| Crystal | Space group | Theory | Least plasma energy over polarisations [eV] | Ratio of the second-greatest to the greatest of the three principal plasma energies | Share of sunlight that a flat surface absorbs [%] | Transmittance of daylight through a film 200 nm thick [%] | Plasmonic quality −ε1/ε2 at 555 nm | Reflectance at 555 nm [%] |
|---|---|---|---|---|---|---|---|---|
| In3Se2S2 | R-3m | r²SCAN+rVV10 | 1.13 | 1 | 63 | 8 | 0.00 | 23 |